First-principles data

[TASK] rhombohedral LaGaO3, Nd-on-La substitution, 1 in 6: total spin magnetic moment of the cell = 3 Bohr magnetons, max. atomic spin moment ms = 2.888 Bohr magnetons
[LDA] Pb8S3Se3Te2 in Pm, monoclinic, neutral Se vacancy (site 1 of 3), 32-atom cell: total spin magnetic moment of the cell = 0.000 Bohr magnetons, max. atomic spin moment ms = 0.000 Bohr magnetons
[SCAN+rVV10] orthorhombic LaYO3 in Pnma, Ba substituting for Y, 25% Ba: total spin magnetic moment of the cell = 1 Bohr magnetons, max. atomic spin moment ms = 0.470 Bohr magnetons
[PBEsol] Pb2ZrTiO6 in Cm, monoclinic, H-on-O substitution (next to 2 Zr), 1 in 18 (remark: doubtful: two programs disagree under PBEsol): total spin magnetic moment of the cell = 0.958 Bohr magnetons
[r2SCAN+D3(BJ)-ATM] Na2LaBiTe4 in P2/m, monoclinic, Zr-on-La substitution, 1 in 4: total spin magnetic moment of the cell = 1 Bohr magnetons, max. atomic spin moment ms = 0.656 Bohr magnetons
[TM] LiFePO4 in Cmcm, orthorhombic, neutral Fe vacancy, 28-atom cell (remark: doubtful: the moment doesn't fit the electron count, so bands are partly filled on this k-mesh): total spin magnetic moment of the cell = 2.936 Bohr magnetons, max. atomic spin moment ms = 1.283 Bohr magnetons
[mBEEF] Ti2Sn3S6Se4 in P3m1, neutral S vacancy (site 2 of 6), 45-atom cell (remark: doubtful: the moment doesn't fit the electron count, so bands are partly filled on this k-mesh): total spin magnetic moment of the cell = 1.703 Bohr magnetons, max. atomic spin moment ms = 0.629 Bohr magnetons
[r2SCAN+D3(BJ)] Sb2AsS2 in C2/m, monoclinic, Fe-on-Sb substitution (3-fold site), 1 in 12: total spin magnetic moment of the cell = 4.998 Bohr magnetons, max. atomic spin moment ms = 3.528 Bohr magnetons
[r2SCAN] Zn2SiO4-V in Imma, Mn substituting for Si, 1 in 4: total spin magnetic moment of the cell = 3 Bohr magnetons, max. atomic spin moment ms = 2.476 Bohr magnetons
[EV93] monoclinic InVO4 in C2/m, Hg substituting for In (site 1 of 2), 1 in 4: total spin magnetic moment of the cell = 0.988 Bohr magnetons, max. atomic spin moment ms = 0.151 Bohr magnetons
[PBEsol] orthorhombic antiperovskite Sr3SiO, P-on-O substitution, 25% P (remark: doubtful): total spin magnetic moment of the cell = 0.496 Bohr magnetons, max. atomic spin moment ms = 0.067 Bohr magnetons
[r2SCAN+D3(BJ)] In4Al2P5As in Cm, monoclinic, neutral In vacancy (site 2 of 4), 48-atom cell: total spin magnetic moment of the cell = 3 Bohr magnetons, max. atomic spin moment ms = 0.416 Bohr magnetons
[r2SCAN+rVV10] FeCr2O4 in Cmcm, neutral Fe vacancy, 42-atom cell (remark: doubtful: the moment doesn't fit the electron count, so bands are partly filled on this k-mesh): total spin magnetic moment of the cell = 3.348 Bohr magnetons, max. atomic spin moment ms = 3.712 Bohr magnetons
[r2SCAN] monoclinic FeAsO4 in P21/c, Ni substituting for Fe, 1 in 8 (remark: not the ground state; doubtful: a missing or small moment may come from starting with too little spin, or none): total spin magnetic moment of the cell = 36 Bohr magnetons
[r2SCAN] Fr2NiCl6 in Fm-3m, cubic, neutral interstitial Cu atom, 36-atom cell (remark: doubtful): total spin magnetic moment of the cell = 1 Bohr magnetons, max. atomic spin moment ms = 0.917 Bohr magnetons
[PBEsol] In2GaAl3P6 in P3m1, trigonal, neutral P vacancy (site 1 of 6), 36-atom cell (remark: doubtful): total spin magnetic moment of the cell = 0.250 Bohr magnetons, max. atomic spin moment ms = 0.029 Bohr magnetons
[HISS] Ba3ZrCr2O9 in P-3m1, trigonal, neutral Ba vacancy (site 1 of 2), 30-atom cell: total spin magnetic moment of the cell = 6 Bohr magnetons, max. atomic spin moment ms = 2.326 Bohr magnetons
[PBEsol] SrPS3 in P2_1/c, monoclinic, Sn-on-P substitution, 25% Sn (remark: doubtful): total spin magnetic moment of the cell = 0.227 Bohr magnetons, max. atomic spin moment ms = 0.021 Bohr magnetons
[optB86b-vdW] Ti3Pt2Zn in Pmma, Hf substituting for Ti (next to 4 Pt, 4 Ti and 4 Zn), 1 in 12 (remark: doubtful): total spin magnetic moment of the cell = 0.050 Bohr magnetons, max. atomic spin moment ms = 0.006 Bohr magnetons
[r2SCAN] MgGaAlO4 in C2/m, monoclinic, Ge-on-Ga substitution, 1 in 6: total spin magnetic moment of the cell = 1 Bohr magnetons, max. atomic spin moment ms = 0.239 Bohr magnetons
[PBEsol+SOC] hexagonal HgO, Au-on-Hg substitution, 1 in 12: total spin magnetic moment of the cell = 0.964 Bohr magnetons, max. atomic spin moment ms = 0.349 Bohr magnetons, maximum absolute site-resolved orbital moment m_orb = 0.259 Bohr magnetons
[revTPSS] TaNbO5 in Pm, monoclinic, neutral O vacancy (next to 2 Nb), 28-atom cell (remark: doubtful: the moment doesn't fit the electron count, so bands are partly filled on this k-mesh): total spin magnetic moment of the cell = 1.063 Bohr magnetons, max. atomic spin moment ms = 0.376 Bohr magnetons
[r2SCAN+D3(BJ)] Mg3CdZn2O6 in C222, orthorhombic, neutral interstitial F atom, 24-atom cell: total spin magnetic moment of the cell = 1 Bohr magnetons, max. atomic spin moment ms = 0.224 Bohr magnetons
[rVV10] Sb4Te3 in R-3m, rhombohedral, Mn-on-Sb substitution (site 4 of 4), 3.12% Mn (remark: doubtful: the moment doesn't fit the electron count, so bands are partly filled on this k-mesh): total spin magnetic moment of the cell = 4.912 Bohr magnetons, max. atomic spin moment ms = 4.286 Bohr magnetons